Computed values

Compound; Symmetry; Case; Functional; Remark; Result
bare TiSi2(001) in the C54 phase; -; "reaction [C2H3O2]* + Hf(NMe2)4 → NMe2* + [C2H3O2]Hf(NMe2)3* (Hf(NMe2)4 = tetrakis(dimethylamido)hafnium) at a full inhibitor layer of acetic acid (bound by AcOH → C2H3O2* + H*; 3.2 per nm²), less one molecule per cell,, 1.57 nm² periodic slab model"; r2SCAN+rVV10; "an unconfirmed saddle; the slab has a lower form"; "Bader partial charge on the reacting Si atom in the transition-state structure -0.37 e; Bader partial charge on the reacting O atom in the transition-state structure -1.26 e; Bader partial charge on the reacting Hf atom in the transition-state structure 2.45 e; Bader partial charge on the reacting N atom in the transition-state structure -1.22 e"
beta-silicon nitride; P63/m, hexagonal; B_Si–H_i complex, overall spin moment 0 μB when the defect charge is 0, 1 μB when it is -1, metastable arrangement when it is -1; HISS + one-dimensional multiphonon theory with HSE06 coupling; "it has rearranged away from the named sites; one charge is never the lowest (negative U); one vibration describes it poorly; such values missed their lab check badly, and real capture can be far faster"; electron capture cross-section σn at room temperature via direct multiphonon emission, defect charge q = 0 before capture 2e-15 cm²
Ge–H bond cleavage in the germanium cluster model Ge(GeH3)2F-H by OH⁻ in aqueous solution; -; 3 additional explicit waters, etchant concentration 1 mol/L, associative mechanism, alternative to the lowest-energy path located; r2SCAN-D4/SMD//B3LYP-D4; "this method missed its lab check; ωB97M-V's barriers for Ge and SiGe are far above those from measured etch rates"; ΔG‡(25 °C, largest rise from reactants or any earlier minimum) 79.4 kJ/mol
α-alumina; R-3c, rhombohedral; point defect O_i, charge +1, spin 1/2, about C1 symmetry, nucleus: Al with 6 O at 1.75 to 1.94 Å, 1.76 Å from the atom with the most spin; PBEsol on HSE06 geometries; the isotropic part lacks core polarization; "²⁷Al isotropic hyperfine coupling constant -16.8 MHz; ²⁷Al dipolar hyperfine coupling b (A∥ = a_iso + 2b) 1.07 MHz"
lone Si ad-atom on Ir(111); -; -; PBEsol; not checked against measurements; energy change on adsorbing an isolated atom on the surface (negative if bound) -6.160 eV
gas-phase dissociative electron attachment e⁻ + BH2(OtBu) → BH2⁻ + OtBu; -; -; PBE0-D3(BJ)//ωB97X-D3(BJ); "not checked against measurements; a ground state's spin is unsure"; thermodynamic threshold (T = 0 K) 5.43 eV
gas-phase reaction e + Se(SiH3)Cl → SiH3⁺ + SeCl + 2e; -; -; r2SCAN-D4//ωB97X-D3(BJ); not checked against measurements; thermodynamic threshold (T = 0 K) 11.19 eV
gas-phase reaction Hf(CH3O)(MeCp)2(CH3) + C6H5OH → Hf(OC6H5)(CH3O)(MeCp)2 + CH4; -; "second reactant: a molecular model of a phenolic hydroxyl; surface modeled: an oxidised carbon mask, or a resist"; ωB97M-V//ωB97X-D3(BJ); not checked against measurements; singlet TS enthalpy relative to isolated reactants (T = 298 K) 26.6 kJ/mol
clean Mo(110); -; "Si atom (in Cl3Si; bonded to 3 Cl, and to 2 Mo of the surface) of the adsorbed product of the step SiCl4 → SiCl3* + Cl*, surface coverage 0.89 nm⁻²"; r2SCAN+rVV10; the product may have lower forms; "shortest Si-Cl bond distance 2.06 angstrom; longest Si-Cl bond distance 2.37 angstrom; shortest Si(adsorbate)–Mo(surface) bond length 2.39 angstrom; d_max(Si–Mo) to the surface 3.04 angstrom; height above the topmost non-hydrogen atom of the adsorbate-free surface 2.2 angstrom"
amorphous SiO2 with 4.1 OH per 100 Å² of surface; -; "reaction O-H* + HfCl4 → O-HfCl3* + HCl at a full inhibitor layer of 1,2,4-triazole (bound by triazole + OH* → C2H2N3* + H2O; 3.4 per nm²), 1.45 nm² surface unit cell, gas-phase pressure of 10 Pa"; transition-state theory on HSE06-D3(BJ)//r2SCAN+rVV10; "not checked against measurements; one patch of a glass that a learned potential made; the slab has a lower form; with estimated vibrations"; log10 of the rate constant from the adsorbed state in s⁻¹ at 250 °C -11.4
amorphous In-Ga-Zn oxide (In:Ga:Zn = 5:1:3); -; "In atom (bonded to 6 O; 3.41 Å from the defect) at an O vacancy holding one H (charge -1; as H on metal; the missing O was bonded to 3 In and 1 Zn; nearest metals In at 1.7 Å, Zn at 2.1 Å, In at 2.5 Å, In at 2.6 Å and In at 3.4 Å)"; r²SCAN; "such values missed their lab check, which had only other elements; a learned potential made the glass; it may ionize in a larger cell; metals trap two of the electrons, and in HSE06 such forms are almost never as stable as charge +1"; "¹¹⁵In quadrupolar coupling constant C_Q -273 MHz; asymmetry ηQ of the quadrupole coupling tensor 0.20"
aqueous cleavage of the Si-O bond of Si(CH2NH2)(OH)2-OSiH3 (a cluster model of a low-k film or a silane's monolayer) by HF with H3O⁺; -; associative reaction path, 1 M etchant as a preformed complex, 3 added explicit waters; LC-ωPBE-D3(BJ)/SMD//B3LYP-D4; "this method missed its lab check; the change with temperature is unreliable"; per-bond log10 TST rate (rate in s⁻¹) for 1 M preassociated etchant at T = 80 °C 9.5
SnO2 glass; -; reaction Sn-O + HF → Sn-F + H-O of one molecule with one Sn-O bond, bond selected as typical, Sn–O distance 2.02 Å, first shell of 6 O for the attacked Sn and 3 Sn for the leaving O, Sn–O–Sn angles involving the bond 123°, 139°; r2SCAN+rVV10; "a learned potential made the glass; other bonds change too; the molecule splits at another bond first; the attacked bond doesn't fully break"; ZPE(products) − ZPE(free reactant molecule) − ZPE(empty glass) 0.12 eV
reaction SiH2Cl2* → SiH2Cl* + Cl* on Co/Si-terminated CoSi(100) precovered with 8.5 Cl per nm²; -; periodic surface cell of 1.17 square nanometres; harmonic transition-state theory on RPBE//rev-vdW-DF2; the layer rearranges into a higher form than its reference, and a lower one may exist; log10 of the probability of reaction per impinging gas molecule at 300 °C, provided the layer does not block it -44.4
interstitial hydrogen close to the interface of Al2O3 with the (0001) face of 4H-SiC; -; 2.0 Å into the amorphous Al2O3 from interface 1, the Si face, (0001), of 4H-SiC against Al2O3, bonded to 1 O at charge +1, bonded to 2 Al at charge -1; r²SCAN; "one site in one model; the same calculation in HSE06 missed its lab check"; E(+1/-1) − EV in terms of the 4H-SiC valence band edge 1.87 eV
β-Ga2O3 film (C2/m phase, (010) orientation, free-standing, 10 cation layers); -; hkl in the 12.2 × 3.0 × 5.8 Å cell setting, O → 2 F substitution at a coverage of 3 per 69 Å² on each surface; r2SCAN+rVV10; not checked against measurements; "deviation of the cation interplanar spacing d_1,2 from its bulk value (planes indexed from the surface, averaged over the two film surfaces) -7.5 %; deviation of the cation interplanar spacing d_2,3 from its bulk value (planes indexed from the surface, averaged over the two film surfaces) -0.8 %; deviation of the cation interplanar spacing d_3,4 from its bulk value (planes indexed from the surface, averaged over the two film surfaces) 1.8 %; deviation of the cation interplanar spacing d_4,5 from its bulk value (planes indexed from the surface, averaged over the two film surfaces) -1.6 %; deviation of the cation interplanar spacing d_5,6 from its bulk value (planes indexed from the surface, averaged over the two film surfaces) 1.4 %"
the reaction RhCp(CO)2(g) + SiHCl3(g) + 3/2 H2(g) → RhSi(s) + CpH(g) + 2 CO(g) + 3 HCl(g); -; -; ωB97M-V with measured sublimation enthalpies and rev-vdW-DF2's formation energy of the solid; this method missed its lab check; ΔH_298K for the reaction 0.95 eV
surface-hydroxylated m-HfO2(-111) (2.3 OH_t and 2.3 OH_br per nm²); -; "C atom (bonded to 3 H and Ga; C-Ga 1.99 Å; one of 2 alike) of intact adsorbed GaMe3, surface coverage 0.76 nm⁻²"; r2SCAN ΔSCF on r2SCAN+rVV10 geometries; its lab check passed, but had no case like this; C 1s core-level binding energy (CLBE, from the surface's pre-adsorption vacuum level, aligned to one measured peak) 288.34 eV
Hf0.5Zr0.5O2, tetragonal, S.G. P42/nmc; -; 0% biaxial strain relative to the polar phase's (001) plane, lowest-energy orientation for this phase, one Hf16Zr16O64 SQS cell; r2SCAN+rVV10; -; "average dynamical charge of Hf, Born (transverse) 5.31 e; average dynamical charge of Zr, Born (transverse) 5.38 e; average dynamical charge of O, Born (transverse) -2.67 e"
SiO2/Si3N4 stack; -; mean line of the regular Si atoms inside the amorphous SiO2 in a stack; HSE06 ΔSCF; "one small model of the interface; includes this model's interface dipole"; ECL(Si 2p) − E_VBM(a-Si3N4) on a binding-energy scale calibrated to one measured line 101.99 eV
the gas-phase reaction TaO(OH)3 → TaO(OH)2 + OH; -; -; a collision-limit estimate on CCSD(T)//PBE0-D3(BJ); not checked against measurements; "upper limit of log10 k∞ (k∞ in s⁻¹) at 200 °C -39.6; upper limit of log10 k∞ (k∞ in s⁻¹) at 300 °C -29.5; upper limit of log10 k∞ (k∞ in s⁻¹) at 400 °C -22.4"
silver (Ag); Fm-3m, cubic; Ga_Ag at the ISF on the (111) plane; r2SCAN (VASP); "this method missed its lab check; no larger than its uncertainty"; change in fault energy per 1% of sites, estimated for a dilute random solid solution -0.7 mJ/m²
Mo-doped monoclinic HfO2 (P21/c) with 6.25% of cation sites doped and charge-compensating cation vacancies on 3.12% of cation sites; -; fully relaxed, single Hf29Mo2O64 SQS; r2SCAN+rVV10; -; "density ρ 9.772 g/cc; effective phonon frequency of the polar modes 341 cm⁻¹"
removal of OH from gaseous AlCl(OH) to leave AlCl; -; -; PBE0-D3(BJ)//ωB97X-D3(BJ); not checked against measurements; energy required to break the bond at T = 0 K 3.40 eV
Cl-terminated Si(001)-2×1 (except at the reaction site); -; reaction Br* + H* → HBr(g) (recombinative desorption) at the two atoms of one dimer (Ge-Br and Ge-H), computational cell spanning 2.36 nm^2; rev-vdW-DF2//r2SCAN+rVV10; not checked against measurements; "reaction energy to the separated products 1.98 eV; reaction energy (to the adsorbed products, before desorption) 1.30 eV; energy of desorption of the volatile reaction product 0.68 eV"
gaseous SnCl2(NMe3); -; name: dichloro(trimethylamine)tin; B2GP-PLYP-D3(BJ)//ωB97X-D3(BJ); not checked against measurements; "VIE 8.81 eV; AIE 8.36 eV; adiabatic electron affinity (optimised anion fragmented but still loosely held together) 0.54 eV; vertical detachment energy of the anion (weakly bound fragments) 1.84 eV"
the gas-phase dissociative electron attachment e⁻ + AlI2 → AlI⁻ + I; -; -; B2GP-PLYP-D3(BJ)//ωB97X-D3(BJ); not checked against measurements; thermodynamic threshold (T = 0 K) 1.28 eV
[CoF(H2O)5]⁺ + F⁻ ⇌ [CoF2(H2O)4] + H2O in water; -; -; r2SCAN-D4/SMD//B3LYP-D4 with 12 explicit outer waters; "the same calculation in ωB97M-V/SMD missed its lab check; the method's mean absolute error on like measurements is 1.9 log units"; log10 of the complex formation constant at 25 °C -2.0
AlMe3 adsorbed on fluorinated MgO(111), with 13.1 bridging F per nm²; -; coverage 1.09 per nm², intact; rev-vdW-DF2//r2SCAN+rVV10; not checked against measurements; energy of adsorption from one-half of an isolated hexamethyldialuminum molecule 0.09 eV
SiO2 on the {0001} faces of 4H-SiC (structural model 4); -; "C atom (bonded to 1 H at 1.11 Å and 3 Si at 1.82 to 1.86 Å; bonded to the added H; 1.4 Å into the 4H-SiC from the interface at the Si face (0001) of 4H-SiC) at a regular C-C bond with added H (charge 0; spin moment 1 μB; 1.0 Å into the 4H-SiC from the interface at the Si face (0001) of 4H-SiC) in a stack"; HSE06; "one small model of the interface; the passivant doesn't stay bonded at the defect; the named bond stays whole, and another breaks"; ground-state intrinsic atomic orbital (IAO) charge on the carbon atom -1.05 e
bare Cu(111); -; "reaction [CH3S]* + Hf(NMe2)4 → NMe2* + [CH3S]Hf(NMe2)3 (Hf(NMe2)4 = tetrakis(dimethylamido)hafnium) at a full inhibitor layer of methanethiol (bound by MeSH → CH3S* + ½ H2; 6.1 per nm²), 1.48 nm² cell, gas at 10 Pa"; transition-state theory on rev-vdW-DF2//r2SCAN+rVV10; "not checked against measurements; a lower path may exist; an unconfirmed saddle; the separated products may be too high; with estimated vibrations"; "log10 of the net rate per site in s⁻¹ at 150 °C, ignoring competing reactions -28.4; log10 of the net rate per site in s⁻¹ at 250 °C, ignoring competing reactions -24.0; log10 of the net rate per site in s⁻¹ at 350 °C, ignoring competing reactions -21.0"
Yb-doped antipolar orthorhombic Pbca HfO2 with 6.25% Yb on the cation sites and 1.56% charge-compensating O vacancies on the O sites; -; fully relaxed, single Hf30Yb2O63 SQS; r2SCAN+rVV10; not checked against measurements; total energy difference with respect to the polar Pca2_1 polymorph -15.1 meV per formula unit